Simulation summary

rhombohedral BiGaO3 (No. 161)
functional: DFT (r2SCAN)
bulk modulus: 117 GPa

triclinic Sr2V2O7 (No. 2)
functional: DFT (r2SCAN)
mean Bader charge (Sr): 1.68 e
mean Bader charge (V): 2.27 e
mean Bader charge (O): -1.13 e

monoclinic C16H14Cr2O4Se (No. 15)
functional: r2SCAN+rVV10
electrons per atom (filled shells, O 2p): 4.4
band centre from the valence band top (filled shells, O 2p): -6.48 eV
electrons per atom (filled shells, Se 4p): 4.1
band centre from the valence band top (filled shells, Se 4p): -2.95 eV

tetragonal SrMgAu2Ga (No. 119)
functional: DFT (r2SCAN)
volume: 22.4 Å³ per atom

Ti3Se3S (P63/m)
functional: DFT (r2SCAN)
states at the Fermi level per eV per atom of its element (Ti 3d): 0.58
states at the Fermi level per eV per atom of its element (Se 4p): 0.045
states at the Fermi level per eV per atom of its element (S 3p): 0.030

monoclinic Ti3Nb2Co2 (No. 12)
functional: DFT (r2SCAN)
magnetic moment: 0.06 μB per atom

trigonal NaTl3(SeO4)2 (No. 164)
functional: DFT (r2SCAN)
electron effective mass: 0.54 electron masses

monoclinic CaThBr6 (No. 12)
functional: hybrid DFT (HSE06)
computed band gap: 4.81 eV

orthorhombic Na2MnN2 (No. 72)
functional: DFT (r2SCAN)
mean spins with what they induce (Mn): 1.71 μB

tetragonal Sc2Ag3Au (No. 99)
functional: DFT (r2SCAN)
elastic constant (C11): 132 GPa
elastic constant (C12): 101 GPa
elastic constant (C13): 75.5 GPa
elastic constant (C33): 189 GPa
elastic constant (C44): 50.5 GPa
elastic constant (C66): 85.8 GPa

Ba20Ta8O39 (C2)
functional: DFT (r2SCAN)
states at Fermi level with spin-orbit coupling: 0.06 per eV per atom

monoclinic WO(Se2O5)(SeO3) (No. 9)
functional: r2SCAN + spin-orbit coupling
r2SCAN gap with the coupling: 2.59 eV

tetragonal ScHfRu2 (No. 123), Mössbauer signal from 99Ru nuclei
functional: DFT (r2SCAN)
isomer shift against Ru metal (Ru): -0.10 mm/s
quadrupole coupling (Ru): -0.01 mm/s
field gradient Vzz (Ru): -0.106 ×10²¹ V/m²
field gradient's asymmetry (Ru): 0.00

orthorhombic Sn2OClF (No. 67)
functional: hybrid DFT (HSE06)
computed band gap: 2.69 eV

C14 ScRu2
functional: DFT (r2SCAN)
interband ε2 (3 eV): 22
interband ε2 (5 eV): 9.0

trigonal TaV8W3 (No. 156)
functional: DFT (r2SCAN)
reflectance (450 nm): 63 %
reflectance (550 nm): 60 %
reflectance (633 nm): 60 %
reflectance (650 nm): 60 %

trigonal CaPt(PO4)2 (No. 147)
functional: DFT (r2SCAN)
bulk over shear modulus: 1.97
longitudinal sound speed: 4.92 km/s
transverse sound speed: 2.71 km/s
mean sound speed: 3.02 km/s
Debye temperature: 398 K
minimum lattice thermal conductivity: 1.1 W/(m K)

monoclinic Sr3Au4Zn2 (No. 12)
functional: DFT (r2SCAN)
bulk modulus: 56 GPa

triclinic C6H8Na2O11S2 (No. 2)
functional: r2SCAN+rVV10
mean Bader basin volume (Na): 8.3 Å³
mean Bader basin volume (H): 2.3 Å³
mean Bader basin volume (C): 8.7 Å³
mean Bader basin volume (O): 16.6 Å³
mean Bader basin volume (S): 4.9 Å³

trigonal AgMoTeO6 (No. 163)
functional: DFT (r2SCAN)
sizes of spin moments (with spin-orbit coupling, Mo): 0.42 μB

monoclinic Y3Cu2In4 (No. 12)
functional: DFT (r2SCAN)
states at the Fermi level per eV per atom of its element (Y 4d): 0.92
states at the Fermi level per eV per atom of its element (Cu 3d): 0.11
states at the Fermi level per eV per atom of its element (In 5s): 0.021
states at the Fermi level per eV per atom of its element (In 5p): 0.26

orthorhombic La3PSe2 (No. 71)
functional: r2SCAN+rVV10
absorption of a small sphere in water (400 to 700 nm): 11 μm²/μm³
absorption of a small sphere in water (700 to 1350 nm): 29 μm²/μm³

orthorhombic Na2BiCrF8 (No. 65)
functional: r2SCAN+U
field gradient Vzz (Na): 0.34 ×10²¹ V/m²
field gradient's asymmetry (Na): 0.54
quadrupole coupling size (Na): 0.844 MHz
highest NQR line (Na): 0.442 MHz
field gradient Vzz (Bi): 38.7 ×10²¹ V/m²
field gradient's asymmetry (Bi): 0.92

orthorhombic AuGe3Te4 (No. 38)
functional: r2SCAN+rVV10
states at Fermi level with spin-orbit coupling: 0.33 per eV per atom